First-principles data

CoNi2Si2 (I4/mmm) by PBEsol+SOC => magnetic moment 0.19 μB/atom
Ir3 Mo1 Pt2 (C2/m) by DFT (PBEsol) => average volume per atom 14.5 Å³ per atom
Heusler MnCo2Si (Fm-3m), -2% biaxial strain in the (111) plane by MS-PBEl => D(E) averaged from about 0.2 eV below to about 0.2 eV above E_F 0.297 states/eV per atom, mean Fermi velocity ⟨v_F⟩ 5.165 10⁵ m/s, spin polarization near the Fermi level 100 %, highest spin moment of any atom 3.009 μ_B [observed: unstrained MnCo2Si (L21, Fm-3m): ordered moment = 3.6 μB (for Mn)]
Ga1 Gd1 Pd1 (P-62m) by HISS => D(E) averaged from about 0.2 eV below to about 0.2 eV above E_F 0.432 states/eV per atom, spin polarization near the Fermi level -6.63 %, highest spin moment of any atom 7.204 μ_B
In2NP (P3m1), P3m1 order with 38% unlike pairs by DFT (r2SCAN) => E_f -0.06 eV atom⁻¹
Ni4 W1 (I4/m), biaxial ε_∥ = +3%, (110) plane by OFR2 => D(E) averaged from about 0.2 eV below to about 0.2 eV above E_F 0.972 states/eV per atom
Pd4Al3Ga3 (Pc) by DFT (r2SCAN) => average volume per atom 16.0 Å³ per atom
Ge1 Mn2 Si1 (P2_1) by DFT (PBEsol) => polycrystalline longitudinal elastic wave velocity v_l 7.228 km s⁻¹, isotropic aggregate V_S 4.263 km s⁻¹, elastic Debye temperature θ_D 617.5 K
C12H12Br2Cl2CuN2 (P-1) by rVV10 => magnetic moment 0.03 μB/atom
Br1 I6 K1 (R-3m) by DFT (r2SCAN) (remark: doubtful: it relaxed to a cell whose proportions differ from the given one's by over 8%) => threshold energy for strong absorption (10 per micrometer) 1.909 eV, optical reflectivity at a wavelength of 589 nm 24.30 %, refractive index at 589 nm 2.851, 589 nm extinction coefficient 0.484, refractive index at 193 nm 1.913, 193 nm extinction coefficient 0.797
Ta7Ni (Im-3m) by DFT (PBEsol) => average volume per atom 16.7 Å³ per atom
K3AlF6 (Fm-3m), started as Fm-3m by SOGGA => E_f -3.12 eV atom⁻¹ [observed: K3AlF6 (I41/a): formation enthalpy = -3358.1 kJ/mol]